{"compound": "hafnium(III) nitride", "space_group": "Fm-3m", "system": "suspended (100)-oriented film, 0.68 nm in thickness,, 3-atomic-layer-thick film", "method": "PBEsol on rescaled r²SCAN geometries", "remark": "this method missed its lab check on elements' work functions", "work function [eV]": 2.26}
{"compound": "S/Nb(110) with 6.5 S atoms nm⁻² adsorbed on the originally clean surface", "system": "0.92 nm^2 surface supercell", "method": "r²SCAN+rVV10", "remark": "this method missed its lab check on level shifts", "work function Φ [eV]": 5.33, "work function change relative to the unmodified surface [eV]": 0.64}
{"compound": "H/Ru(10-10) with 1.1 H atoms nm⁻² adsorbed on the originally clean surface", "system": "0.92 nm^2 surface supercell", "method": "r²SCAN+rVV10", "remark": "r2SCAN+rVV10's magnetism here may be an artefact; this method missed its lab check on level shifts", "work function Φ [eV]": 4.95, "work function change relative to the unmodified surface [eV]": 0.09}
{"compound": "O/Rh(111) with 4.0 O atoms nm⁻² adsorbed on the originally clean surface", "system": "0.75 nm^2 surface supercell", "method": "r²SCAN+rVV10", "remark": "r2SCAN+rVV10's magnetism here may be an artefact; this method missed its lab check on level shifts", "work function Φ [eV]": 5.75, "work function change relative to the unmodified surface [eV]": 0.51}
{"compound": "I/W(110) with 10.6 I atoms nm⁻² adsorbed on the originally clean surface", "system": "0.85 nm^2 surface supercell", "method": "r²SCAN+rVV10", "remark": "a rebuilt layer, which a real surface needn't reach; this method missed its lab check on level shifts", "work function Φ [eV]": 5.42, "work function change relative to the unmodified surface [eV]": 0.48}
{"compound": "tantalum(III) nitride", "space_group": "Fm-3m", "system": "suspended (100)-oriented film, 0.88 nm in thickness,, 4-atomic-layer-thick film", "method": "PBEsol on rescaled r²SCAN geometries", "remark": "this method missed its lab check on elements' work functions", "work function [eV]": 3.15}
{"compound": "adsorbed layer of B atoms on Ir(100)", "system": "cell cross-section 1.19 nm^2", "method": "rev-vdW-DF2", "work function of the adsorbate-covered surface at 7.6 per nm² [eV]": 5.65, "layer-averaged Bader charge of the adsorbates at a surface density of 7.6 nm⁻² [e]": 0.24}
{"compound": "initially bare ZrN(100), after adsorbing 14.3 S per nm²", "system": "0.84 nm² cell", "method": "rev-vdW-DF2//r²SCAN+rVV10", "remark": "a rebuilt layer, which a real surface needn't reach; its electronic state is in doubt; the slab may be too thin", "work function Φ [eV]": 5.04, "work function change relative to the unmodified surface [eV]": 2.31}
{"compound": "surface-bound acetylacetonato ligands on Al-terminated Ni2Al3 (10-11)", "system": "1.93 nm² cell, acac: acetylacetonate", "method": "rev-vdW-DF2", "work function of the adsorbate-covered surface at 3.6 per nm² [eV]": 2.66, "layer-averaged Bader charge of the adsorbates at a surface density of 3.6 nm⁻² [e]": -2.13}
{"compound": "osmium monosilicide", "space_group": "Pm-3m", "system": "suspended (111)-oriented film, 1.1 nm in thickness,, 13 atomic planes, top and bottom surfaces terminated by silicon", "method": "r2SCAN", "remark": "this method missed its lab check on elements' work functions", "work function [eV]": 5.25}
{"compound": "I/Au(100) with 0.7 I atoms nm⁻² adsorbed on the originally clean surface", "system": "1.34 nm^2 surface supercell", "method": "rev-vdW-DF2//r²SCAN+rVV10", "remark": "r2SCAN+rVV10 missed its lab check on level shifts", "work function Φ [eV]": 5.30, "work function change relative to the unmodified surface [eV]": -0.01}
{"compound": "TaSi2", "space_group": "P6222", "system": "free-standing 0.47 nm diameter [0001] nanowire, 8 atoms per repeat, as Ta3Si5", "method": "r2SCAN", "remark": "this method missed its lab check on elements' work functions", "work function [eV]": 4.53}
{"compound": "titanium trialuminide", "space_group": "I4/mmm", "system": "suspended (001)-oriented film, 3.21 nm in thickness,, D0₂₂ phase, N = 15 layers, double-sided Al termination", "method": "PBEsol on rescaled r²SCAN geometries", "remark": "this method missed its lab check on elements' work functions", "work function [eV]": 4.24}
{"compound": "adlayer of NiCp on Al-terminated NiAl(100)", "system": "cell cross-section 1.0 nm^2", "method": "rev-vdW-DF2", "work function of the adsorbate-covered surface at 4.0 per nm² [eV]": 3.70, "layer-averaged Bader charge of the adsorbates at a surface density of 4.0 nm⁻² [e]": -1.44}
{"compound": "AlSc", "space_group": "Pm-3m", "system": "suspended (110)-oriented film, 0.72 nm in thickness,, 3-atomic-layer-thick film", "method": "r2SCAN", "remark": "this method missed its lab check on elements' work functions", "work function [eV]": 4.00}
{"compound": "F/Cu(100) with 23.7 F atoms nm⁻² adsorbed on the originally clean surface", "system": "1.01 nm^2 surface supercell", "method": "RPBE//r²SCAN+rVV10", "remark": "a rebuilt layer, which a real surface needn't reach; r2SCAN+rVV10 missed its lab check on level shifts", "work function Φ [eV]": 6.35, "work function change relative to the unmodified surface [eV]": 2.01}
{"compound": "Ta2N", "space_group": "P-3m1", "system": "free-standing 0.47 nm thick (01-11) film, 6 atomic layers, both faces Ta-terminated and cut 0.18 Å above the next N layer", "method": "RPBE on rescaled r²SCAN geometries", "remark": "this method missed its lab check on elements' work functions", "work function [eV]": 3.57}
{"compound": "cobalt metal", "space_group": "P6_3/mmc", "system": "unsupported nanowire of diameter 1.34 nm with its axis along [0001], made, 54 atoms per period", "method": "r²SCAN on rescaled PBEsol geometries", "remark": "this method missed its lab check on elements' work functions", "work function [eV]": 4.58}
{"compound": "copper dialuminide", "space_group": "I4/mcm", "system": "suspended (101)-oriented film, 0.75 nm in thickness,, 12 atomic layers, Al termination top and bottom, bulk-truncated d12(Al–Cu) = 0.34 Å, ordered O adatoms (4.3 nm⁻²) on the top face only", "method": "RPBE on rescaled r²SCAN geometries", "remark": "this method missed its lab check on elements' work functions", "mean work function φ (upper and lower surfaces) [eV]": 4.33}
{"compound": "niobium monoarsenide", "space_group": "I4_1md", "system": "suspended (001)-oriented film, 4.12 nm in thickness,, asymmetric slab of 28 atomic layers, Nb-terminated top surface", "method": "PBEsol on rescaled r²SCAN geometries", "remark": "this method missed its lab check on elements' work functions", "mean work function φ (upper and lower surfaces) [eV]": 4.46}
{"compound": "dipalladium silicide", "space_group": "P-62m", "system": "unsupported nanowire of diameter 0.87 nm with its axis along [2-1-10], made, 27 atoms per unit cell, composition Pd18Si9", "method": "PBEsol on rescaled r²SCAN geometries", "remark": "this method missed its lab check on elements' work functions; partly reconstructed from the ideal cut", "work function [eV]": 4.48}
{"compound": "platinum dialuminide", "space_group": "Fm-3m", "system": "unsupported nanowire of diameter 0.58 nm with its axis along [100], made, 9 atoms per unit cell, composition Al6Pt3", "method": "RPBE on rescaled r²SCAN geometries", "remark": "this method missed its lab check on elements' work functions; counted from a Fermi level inside its gap", "work function [eV]": 4.19}
{"compound": "titanium monosilicide", "space_group": "Pnma", "system": "suspended (010)-oriented film, 1.45 nm in thickness,, 8-atomic-layer-thick film", "method": "PBEsol on rescaled r²SCAN geometries", "remark": "this method missed its lab check on elements' work functions", "work function [eV]": 4.01}
{"compound": "titanium monoaluminide", "space_group": "P4/mmm", "system": "suspended (111)-oriented film, 1.39 nm in thickness,, 6 atomic monolayers, 4-atom cell indexing", "method": "PBEsol on rescaled r²SCAN geometries", "remark": "this method missed its lab check on elements' work functions", "work function [eV]": 4.39}